Computed values

r²SCAN+rVV10 predicts that Rb2TeBr2Cl4 in #87 has a Rb 4p orbital occupancy per atom of 6.0, a VBM-referenced center of mass of the occupied Rb 4p partial DOS of -9.66 eV, a Te 5s orbital occupancy per atom of 2.0, a VBM-referenced center of mass of the occupied Te 5s partial DOS of -10.75 eV, a Te 5p orbital occupancy per atom of 2.7 and a Br 4p orbital occupancy per atom of 5.4. r2SCAN meta-GGA predicts that LaCo2Ge in #194 has a mean net atomic charge of La from Bader analysis of 1.34 e, a mean net atomic charge of Co from Bader analysis of -0.33 e and a mean net atomic charge of Ge from Bader analysis of -0.68 e.